Y3Au4Ge2 (yttrium gold germanide) (C2/m, monoclinic) was studied in DFT (r2SCAN), where its abs. cross section per particle volume (small sphere in water, 400–700 nm) equals 21 μm²/μm³ and its abs. cross section per particle volume (small sphere in water, 700–1350 nm) equals 4.6 μm²/μm³.